Formula  Space group  Case  Functional  Remark  Result
Ga2O3 in the amorphous phase  -  Ga atom (bonded to 4 O; 3.19 Å from the defect) at an O vacancy (charge 0; the missing O was bonded to 3 Ga; nearest metals Ga at 1.4 Å, Ga at 1.5 Å, Ga at 2.3 Å, Ga at 3.2 Å and Ga at 3.6 Å)  r2SCAN  not checked against measurements; a learned potential made the glass; with the core hole its sign may differ  Ga 1s XPS binding energy shift (initial-state approximation) referenced to the mean of all Ga sites in the defect-free film -0.09 eV; defect-induced initial-state shift in the Ga 1s binding energy of the same atom 0.01 eV
monoclinic HfO2  P21/c  N on O's site next to N on O's site, charge +2, spin 1, on the O site with 3 Hf at a mean 2.08 Å and the O site with 3 Hf at a mean 2.08 Å, about C1 symmetry, nucleus: N with 1 N at 1.27 Å and 2 Hf at 2.22 to 2.26 Å, part of the defect and with the most spin  HSE06  -  ¹⁴N HFC principal value Aii (lowest in magnitude) -9.44 MHz; ¹⁴N A-tensor eigenvalue of intermediate magnitude 14.8 MHz; largest-magnitude principal value of the ¹⁴N hyperfine tensor 35.7 MHz; core-polarization contribution to the ¹⁴N isotropic hyperfine coupling constant -22.3 MHz
Rh4 cluster on a (0001)-oriented α-Al2O3 substrate fluorinated to a surface density of 15.3 bridging F/nm²  -  lowest-energy structure lying parallel to the surface  r²SCAN+rVV10  -  shortest Rh-Rh bond length in the cluster 2.30 Å; shortest interatomic distance to F in the surface 3.02 Å; cluster net charge from Bader analysis 0.10 e; net spin magnetisation of the cluster by Hirshfeld partitioning 4.0 μB; binding energy of the cluster to the surface, relative to the free cluster in the same frozen geometry (positive if bound) 0.50 eV
tricarbonyl(1,3-cyclohexadiene)ruthenium adsorbed on bare α-MoO3(010)  -  coverage 0.77 per nm², intact  r²SCAN+rVV10  not checked against measurements; the gap nearly closes, so it's sensitive to the cell and method  E_ads (negative for stable adsorption) -0.56 eV
rock-salt AlN co-doped with 16.7 at.% Mg and 16.7 at.% Zr (cation basis)  -  no applied stress, one SQS realization with cell contents Al32Mg8Zr8N48  HSE06 on r²SCAN+rVV10 geometries  the same calculation in r2SCAN+rVV10 missed its lab check  relative energy (wurtzite phase = 0) 138.6 meV per formula unit
gaseous ZnH(NHtBu)  -  name: (tert-butylamido)hydridozinc  r²SCAN-D4//ωB97X-D3(BJ)  not checked against measurements; the ion is at best metastable  AEA -0.18 eV; E(neutral) − E(anion) at the anion's equilibrium geometry 0.65 eV
the gas-phase reaction SiMe3F → SiMe2F + Me  -  -  r²SCAN-D4//PBE0-D3(BJ)  -  bond dissociation enthalpy, ΔH_298 368.7 kJ mol⁻¹
Mo2N  I41/amd  Ta migration by the interstitial mechanism  optB86b-vdW on r²SCAN geometries  not checked against measurements; the host's order may not be its lowest; the perfect host can distort, which makes this less sure; the whole cell distorts, so it may depend on the cell's size; a lower, rearranged form of the interstitial may be missing; a lower path may be missing  migration energy along [100] 1.19 eV; upper bound on the barrier to 3D long-range migration, Em 1.72 eV; dissolution energy of Ta at the rate-limiting saddle point (reference: bulk tantalum) 6.90 eV; activation energy for migration as a true interstitial, with no stop on a host atom's site 1.31 eV
hexagonal BN  -  Ce on the B site  DD-RSH-CAM  -  nearest-neighbour distance dNN of Ce (neighbour: N), charge -2 2.29 Å; off-center distance of the Ce dopant, charge state -2 1.25 Å
ZnInGaO4  R3m  interstitial H, ordered model, charge +1, no free-carrier scattering, 1e20 defects/cm³, averaged over directions  r²SCAN + T-matrix and Boltzmann transport  this method missed its lab check on dopants that give free carriers; the defect's scattering is probably a little low; the real, disordered material conducts heat much less well; probably a little high, from the phonon mesh; rough, as an atom is too loosely held to be harmonic  relative decrease in lattice thermal conductivity κL at 300 K 24 %; 1/κ_defective − 1/κ_pristine at 300 K 13 m K/kW
gallium antimonide GaSb  -  H_i diffusion, path: the lowest for long-range travel, charge +1  r2SCAN  not checked against measurements  diffusion energy barrier 0.56 eV
gaseous TaO(NH2)3  -  name: triamidooxotantalum  ωB97M-V//ωB97X-D3(BJ)  the ion is at best metastable  Ta 5d component of the MO hosting the attached electron after geometry relaxation of the anion 67 %; Ta 6s component of the MO hosting the attached electron after geometry relaxation of the anion 14 %; H 1s component of the MO hosting the attached electron after geometry relaxation of the anion 8 %; proportion of the additional electron's orbital in the relaxed negative ion not described by the free atoms' occupied shells 5 %; RMS radius of the excess-electron orbital in the relaxed anion 1.9 Å
gas-phase dissociative electron attachment e⁻ + RhCp(NH3) → RhCp⁻ + NH3  -  -  ωB97M-V//ωB97X-D3(BJ)  not checked against measurements  minimum energy thermochemically required for the reaction at 0 K 0.48 eV
aqueous [Al(C6H4O2)2(H2O)2]⁻  -  octahedral, singlet, ligand bound by 4 phenolic O; ligand, in any protonation state: catecholate  B3LYP-D4/C-PCM with no outer waters  -  O–H bond length for the most positively charged H 0.971 Å; ZPVE 590.8 kJ mol⁻¹; co-ordination number of the aluminum centre 6
amorphous ternary oxide containing indium and zinc in a mole ratio of 1 to 1  -  O atom (neighbours Zn at 1.97 Å (which has 4 O), In at 2.10 Å (5 O), In at 2.14 Å (5 O), In at 2.62 Å (5 O); 2.54 Å from the defect) at an O vacancy holding two H (charge 0; as two H on metals; the missing O was bonded to 3 In and 1 Zn; nearest metals Zn at 1.9 Å, In at 2.1 Å, In at 2.2 Å, In at 2.7 Å and Zn at 3.2 Å)  HSE06 on r²SCAN geometries  such values missed their lab check; a learned potential made the glass  NQCC C_Q for ¹⁷O 4.06 MHz; electric-field-gradient (EFG) asymmetry η 0.81
fourth transition state in the aqueous cleavage of the Si-N bond of Si(NH2)2F-NHSiH3 (a cluster model of silicon nitride) by water  -  4 further explicit waters, in pure water, associative path; at this point: H transfer  ωB97M-V/SMD//B3LYP-D4  -  Wiberg bond index of the Si–N bond to the leaving group 0.56; IAO charge on the central Si atom 1.82 e; intrinsic atomic orbital (IAO) charge of the departing nitrogen -1.04 e
RuH2(PF3)(a) → RuH2(a) + PF3(a) on the (110) face of CsCl-prototype RuSi terminated by both Ru and Si  -  -  RPBE//rev-vdW-DF2  this method puts whole depositions too far uphill  reaction energy relative to isolated adsorbed species, without coadsorbate interactions 0.29 eV
Zn  P63/mmc  slip by 1/3[2-1-10] on (0001)  PBEsol on r²SCAN geometries  not checked against measurements  unstable SFE with out-of-plane relaxation only 316 mJ/m²
A-type La2O3  -  H at an interstitial site, charge 0, spin 1/2, about D3d symmetry, nucleus: La with 7 O at 2.35 to 2.75 Å, 4.81 Å from the atom with the most spin, mean of 6 alike  PBEsol on HSE06 geometries  this charge is never the stable one  local spin population from Voronoi analysis 0.005 electrons
the intermediate in the aqueous cleavage of the Si-C bond of Si(OH)3-CH2CH2SiH3 (a cluster model of SiC or SiCO) by HF  -  3 further explicit waters, etchant at 1 mol/L, associative path; at this point: adduct  B3LYP-D4/C-PCM  -  Si–C distance to the leaving group 1.888 Å; new Si–F bond length 1.782 Å; new bond–leaving group bond angle 90 deg
a free-standing (001) film of 5 cation layers cut from antipolar orthorhombic (Pbca) Hf0.5Zr0.5O2  -  indexed on a 10.0 × 5.2 × 5.1 Å cell, Hf and Zr in alternate planes, bare  r²SCAN+rVV10  not checked against measurements  ECoN in cation layer 1 from the surface (mean of both sides) 5.0; ECoN in cation layer 2 from the surface (mean of both sides) 6.7; ECoN in cation layer 3 from the surface (mean of both sides) 6.8
pristine MgO (100) facet  -  Si atom (bonded to 3 Cl and Si, and to O of the surface) of intact adsorbed Si2Cl6, coverage 0.71 × 10¹⁴ cm⁻²  HSE06 ΔSCF on r²SCAN+rVV10 geometries  not checked against measurements; a bond of the surface opens  chemical shift ΔEb of the silicon 2p3/2 binding energy relative to silicon bonded to 3 chlorine atoms and to silicon in Si2Cl6 vapour -2.06 eV
Si(100)-(2×1) with H-Si-Si-H surface dimers (one H per dimer atom)  -  reaction Si-H* + SiH3Cl → Si-SiH2Cl* + H2, supercell area 1.18 nm², p_gas = 10 Pa  transition-state theory on HSE06-D3(BJ)//r²SCAN+rVV10  r2SCAN+rVV10 missed its lab check on sticking probabilities; with estimated vibrations  common logarithm of the net per-site reaction rate in s⁻¹ at 150 °C, competition from other reactions ignored -18.0; common logarithm of the net per-site reaction rate in s⁻¹ at 250 °C, competition from other reactions ignored -14.2; common logarithm of the net per-site reaction rate in s⁻¹ at 350 °C, competition from other reactions ignored -11.6; common logarithm of the net per-site reaction rate in s⁻¹ at 450 °C, competition from other reactions ignored -9.8
isolated slab of 8 cation layers cleaved from bulk Fm-3m fluorite CeO2 parallel to (110)  -  unpassivated  HSE06 on r²SCAN+rVV10 geometries  not checked against measurements  surface energy (mean of both faces) 1.17 J/m^2; energy relative to the bulk cubic (fluorite, Fm-3m) phase 379.8 meV per cation; absolute electrostatic potential energy difference between the vacuum regions on either side of the slab 0.00 eV
wurtzite ZnO with Mg on 50% of the cation sites  -  (0001) film at +2% biaxial strain, one quasi-random Zn24Mg24O48 cell, single domain  r²SCAN+rVV10  not checked against measurements  elastic constant C11 200 GPa; elastic constant C12 113 GPa; elastic constant C13 107 GPa; elastic constant C33 124 GPa; elastic constant C44 54 GPa
the gas-phase dissociative ionization e⁻ + SiF3(OH) → SiF3 + OH⁺ + 2 e⁻  -  -  ωB97M-V//ωB97X-D3(BJ)  not checked against measurements  minimum energy thermochemically required for the reaction at 0 K 18.94 eV
a 6-atom Pt cluster on bare GaN(10-10)  -  lowest form found, unreacted with the surface  r²SCAN+rVV10  this method missed its lab check; a larger cell may hold a lower, longer shape  island binding energy per atom with respect to well-separated adatoms (> 0 if bound) 0.93 eV; E_(N−1) + E1 − EN (adsorbed clusters and isolated adatom) 1.31 eV; per-atom energy with the bulk metal as zero 1.10 eV; cluster binding energy per atom with respect to atoms in vacuum (> 0 if bound) 5.01 eV; splitting energy into 4-atom + 2-atom adsorbed clusters 2.11 eV; splitting energy into 3-atom + 3-atom adsorbed clusters 2.33 eV
CHCO(a) → CHC(a) + O(a) on the Ru(10-15) facet  -  -  rev-vdW-DF2  this method missed its lab check  activation barrier relative to the adsorbed reactant 0.64 eV
amorphous multicomponent oxide with In, Ga and Zn cations in a mole ratio of 5:1:6  -  O atom (bonded to 1 In and 3 Zn; 3.90 Å from the defect) at an O vacancy holding one H (charge -1; as H on metal; the missing O was bonded to 4 In; nearest metals In at 1.7 Å, In at 2.2 Å, In at 2.3 Å, In at 2.6 Å and In at 3.7 Å)  LAK on r²SCAN geometries  such values missed their lab check; a learned potential made the glass; it may ionize in a larger cell; metals trap two of the electrons, and in HSE06 such forms are almost never as stable as charge +1; the sign means little, as η is near 1  NQCC C_Q for ¹⁷O -1.92 MHz
amorphous multicomponent oxide with In, Ga and Zn cations in a mole ratio of 5:1:3  -  Zn atom (bonded to 4 O at 1.94 to 1.98 Å), quenched structure 4, no defects  LAK on r²SCAN geometries  such values missed their lab check; a learned potential made the glass  ⁶⁷Zn NQCC (C_Q) 17.0 MHz
pair of neutral S and Rb atoms in vacuum  -  lowest-energy spin-unrestricted solution found  scalar-relativistic r²SCAN  -  mean-square total spin ⟨S²⟩ at a distance of 1.1 Å 0.75; mean-square total spin ⟨S²⟩ at a distance of 1.2 Å 0.75; mean-square total spin ⟨S²⟩ at a distance of 1.3 Å 0.75; mean-square total spin ⟨S²⟩ at a distance of 1.4 Å 0.75; mean-square total spin ⟨S²⟩ at a distance of 1.5 Å 0.75; mean-square total spin ⟨S²⟩ at a distance of 1.6 Å 0.75
SiC  #186  4H polytype, pure shear stress on the (11-22) plane in the [11-2-3] direction  HSE06 on r²SCAN geometries  the same calculation in r2SCAN missed its lab check  ideal shear strength (estimated at the r2SCAN peak strain) 58.4 GPa